First-principles data

compound  symmetry  method  plasma frequency [eV]  rms Fermi velocity [×10⁵ m/s]  resistivity times mean free path [×10⁻¹⁶ Ω m²]  lowest plasma frequency [eV]  highest plasma frequency [eV]  resistivity times mean free path along best axis [×10⁻¹⁶ Ω m²]
Ga2InIr3  No. 123  r2SCAN  5.70  7.89  13.2  5.51  6.07  9.94